First-principles data

Within RPBE//r2SCAN+rVV10, the etch step (*O)2SiF2 + HF(g) → (*O)SiF3 + *OH (HF breaking the Si-O back bond, with a neighbouring group of the surface as the proton's relay) on amorphous SiO2 surface with an OH density of 4.1 nm⁻² (initial Si site coordination: 2 F at 1.58/1.58 Å + 2 O at 1.59/1.61 Å, A_cell = 1.45 nm²) (remark: r2SCAN+rVV10 missed its lab check on barriers; one patch of a glass that a learned potential made; one site of one small amorphous model; the surface is metastable, as it has a lower form) is found to have an activation barrier (from the adsorbed state) of 2.36 eV and a transition-state energy (relative to the separated reactants) of 2.03 eV. Within r2SCAN+rVV10, the reaction GeH4(g) → GeH3* + H* (dissociative adsorption) at facing atoms of two dimer rows (bare Si and bare Si) on clean Si(001)-2×1 (2.36 nm² cell) (remark: this method missed its lab check on barriers; a state with two lone dangling bonds may have a lower, spin-polarized form) is found to have an activation barrier (from the adsorbed state) of 0.02 eV, a transition-state energy (relative to the separated reactants) of -0.46 eV, a reverse barrier of 1.72 eV and an overall barrier (largest rise from any state to a later one) of 0.02 eV.